Simulation summary

Formula, Symmetry, Case, Theory, Surface energy [J/m2]
Cu3SiSe4, I-42m, (213) surface, r2SCAN, 0.48
Hf2NbSi2, P4/mbm, (201) surface, r2SCAN, 2.26
ordered Hf0.75Zr2.25O, R32, (10-10) surface, r2SCAN, 1.98
delta-Sb2Te, -, (01-12) surface, vdW-DF3-opt2, 0.46